First-principles data

With PBE, we obtain for orthorhombic SnSiO4 (space group Cmmm, #65) (+0.5% strain applied along the [100] axis) (remark: without LO-TO splitting) a top zone-centre optical mode of 798 cm^-1.
Calculations on rhombohedral Ru3NiSi8 (space group R-3m, #166) with PET-OMat-S (machine-learned potential) (remark: without LO-TO splitting) yield a top zone-centre optical mode of 336 cm^-1.
Calculations on trigonal AlWCP (space group P3m1, #156) with PBEsol (remark: without LO-TO splitting) yield a top zone-centre optical mode of 640 cm^-1.
Calculations on tetragonal TeMoO6 (space group P4mm, #99) with SevenNet-l3i5 (machine-learned potential) (remark: without LO-TO splitting) yield a top zone-centre optical mode of 834 cm^-1.
Calculations on a two-dimensional crystal of C (carbon) (uniaxially strained by +3% along a shortest lattice vector) with GFN1-xTB (tight binding) (remark: without LO-TO splitting) yield a top zone-centre optical mode of 1453 cm^-1.
Calculations on rhombohedral MgZnSe2 (space group R3m, #160) with PBEsol (remark: without LO-TO splitting) yield a top zone-centre optical mode of 294 cm^-1.
Calculations on tetragonal GaAl2PAs2 (space group I-4m2, #119) (+3% biaxial strain parallel to (001)) with GFN1-xTB (tight binding) (remark: without LO-TO splitting) yield a top zone-centre optical mode of 370 cm^-1.
With PBE, we obtain for β-tin Si (space group I41/amd) (remark: without LO-TO splitting) a top zone-centre optical mode of 318 cm^-1. In experiments on Si (Fd-3m), the highest zone-centre phonon is 520 cm⁻¹ (Raman scattering).
Calculations on orthorhombic CdZnO2 (space group Pmc21, #26) (+1.5% biaxial strain parallel to (010)) with PET-OMat-S (machine-learned potential) (remark: without LO-TO splitting) yield a top zone-centre optical mode of 490 cm^-1.
Calculations on orthorhombic Al4AsSb3 (space group Amm2, #38) with PBE+D3(BJ) (remark: without LO-TO splitting) yield a top zone-centre optical mode of 354 cm^-1.
With SevenNet-0 (machine-learned potential), we obtain for Ca2BiNbO6 (space group Amm2) (remark: without LO-TO splitting) a top zone-centre optical mode of 811 cm^-1.
With r2SCAN, we obtain for rhombohedral InAlPAs (space group R3m, #160) (remark: without LO-TO splitting) a top zone-centre optical mode of 377 cm^-1.
Calculations on B2 CoGa (+0.8% strain applied along the [111] axis) with PET-MAD-S 1.6 (machine-learned potential) (remark: without LO-TO splitting) yield a top zone-centre optical mode of 246 cm^-1.
With PBE, we obtain for Mg3ZnO4 (space group Cmmm) (remark: without LO-TO splitting) a top zone-centre optical mode of 542 cm^-1.
Calculations on cubic Ba2AsTaO6 (space group Fm-3m, #225) with MACE-MPA-0 (machine-learned potential) (remark: without LO-TO splitting) yield a top zone-centre optical mode of 719 cm^-1.
Calculations on cubic WAu (space group Pm-3m, #221) with PBEsol (remark: without LO-TO splitting) yield a top zone-centre optical mode of 102 cm^-1.
Calculations on Mg2SnSiO6 (space group Cm) with MACE-MPA-0+D3(BJ) (machine-learned potential) (remark: without LO-TO splitting) yield a top zone-centre optical mode of 844 cm^-1.
With PBE+D3(BJ), we obtain for hexagonal Ga2TeSe (space group P-6m2, #187) (+2.4% biaxial strain parallel to (0001)) (remark: without LO-TO splitting) a top zone-centre optical mode of 284 cm^-1.
Calculations on trigonal Cr3TaCN3 (space group P3m1, #156) (-0.8% strain applied along the [0001] axis) with PET-MAD-S 1.6 (machine-learned potential) (remark: without LO-TO splitting) yield a top zone-centre optical mode of 728 cm^-1.
Calculations on cubic calcium titanium oxide (under 1.5 GPa) with PET-OMAD-S (machine-learned potential) (remark: without LO-TO splitting) yield a top zone-centre optical mode of 585 cm^-1.
With PBE, we obtain for rhombohedral Mg2AsI (space group R3m, #160) (remark: without LO-TO splitting) a top zone-centre optical mode of 338 cm^-1.
Calculations on rhombohedral Pb2NI (space group R-3m, #166) with PBEsol (remark: without LO-TO splitting) yield a top zone-centre optical mode of 295 cm^-1.
With SevenNet-l3i5 (machine-learned potential), we obtain for rutile germanium oxide (+1.6% strain along [100], no Poisson relaxation) (remark: without LO-TO splitting) a top zone-centre optical mode of 775 cm^-1. As measured, unstrained GeO2 (rutile, P42/mnm) has a highest zone-centre phonon of 870 cm⁻¹ (single crystal, B2g, Raman).
Calculations on tetragonal K2ClBr (space group P4/mmm, #123) (under 4.5 GPa) with PBE+D3 (remark: without LO-TO splitting) yield a top zone-centre optical mode of 193 cm^-1.